Simulation summary

formula, system, method, remark, initial-state O 1s binding-energy shift (relative to its element's mean in the defect-free film) [eV], initial-state O 1s binding-energy shift (relative to the same atom without the defect) [eV]
InGaZnO4 in a low-density amorphous state at 5.53 g/cm³, "O atom (bonded to 2 In and 2 Zn; 2.64 Å from the defect) at an O vacancy (charge +2; the missing O was bonded to 3 In and 1 Ga; nearest metals Ga at 2.1 Å, In at 2.4 Å, In at 2.4 Å, In at 2.6 Å and In at 3.1 Å)", r2SCAN, "not checked against measurements; a learned potential made the glass; without the cell's charged background, about 0.2 eV higher per unit of positive charge; with the core hole its sign may differ", 0.20, 0.39
amorphous-phase Ga2O3, "O atom (bonded to 3 Ga; 2.68 Å from the defect) at interstitial H (charge -1; as a hydroxyl; nearest metals Ga at 2.4 Å, Ga at 2.5 Å, Ga at 2.5 Å, Ga at 2.6 Å and Ga at 2.7 Å)", r2SCAN, "not checked against measurements; a learned potential made the glass; metals trap two of the electrons, and in HSE06 such forms are almost never as stable as charge +1; includes a lasting rearrangement of the glass; without the cell's charged background, about 0.2 eV higher per unit of positive charge; with the core hole its sign may differ", 0.39, -0.31
amorphous phase of In-Ga-Zn-O with 10:1:1 cation stoichiometry, "O atom (bonded to 3 In and 1 Ga; 2.61 Å from the defect) at an O vacancy (charge +2; the missing O was bonded to 3 In; nearest metals In at 1.9 Å, In at 2.2 Å, In at 2.6 Å, In at 3.5 Å and In at 3.7 Å)", r2SCAN, "not checked against measurements; a learned potential made the glass; the structure isn't a minimum in HSE06; includes a lasting rearrangement of the glass; without the cell's charged background, about 0.2 eV higher per unit of positive charge; with the core hole its sign may differ", 0.22, 0.39
amorphous phase of In-Ga-Zn-O with 2:1:3 cation stoichiometry, "O atom (neighbours Ga at 1.86 Å (which has 4 O), Zn at 2.10 Å (4 O), Zn at 2.19 Å (4 O), In at 2.19 Å (5 O); 2.37 Å from the defect) at an O vacancy (charge 0; the missing O was bonded to 2 In, 1 Ga and 1 Zn; nearest metals In at 1.9 Å, In at 2.2 Å, Ga at 2.4 Å, Zn at 3.0 Å and Zn at 3.4 Å)", r2SCAN, not checked against measurements; a learned potential made the glass; includes a lasting rearrangement of the glass; with the core hole its sign may differ, 0.54, 0.42
amorphous phase of In-Ga-Zn-O with 2:1:1 cation stoichiometry, "O atom (bonded to 2 In and 1 Ga; 3.67 Å from the defect) at interstitial H (charge +1; as a hydroxyl; nearest metals In at 2.6 Å, In at 2.8 Å, In at 2.8 Å, In at 3.0 Å and Ga at 3.1 Å)", r2SCAN, "not checked against measurements; a learned potential made the glass; without the cell's charged background, about 0.2 eV higher per unit of positive charge; with the core hole its sign may differ", 0.19, 0.17
amorphous phase of In-Ga-Zn-O with 1:1:2 cation stoichiometry, "O atom (of a hydroxyl; neighbours Zn at 1.95 Å (which has 4 O), Zn at 2.13 Å (4 O), In at 2.22 Å (6 O); H at 0.996 Å; 1.0 Å from the defect) at interstitial H (charge -1; as a hydroxyl; nearest metals Zn at 2.3 Å, Zn at 2.4 Å, In at 2.5 Å, Ga at 2.6 Å and Ga at 2.8 Å)", r2SCAN, "not checked against measurements; a learned potential made the glass; it may ionize in a larger cell; metals trap two of the electrons, and in HSE06 such forms are almost never as stable as charge +1; without the cell's charged background, about 0.2 eV higher per unit of positive charge; with the core hole its sign may differ", 0.30, 0.77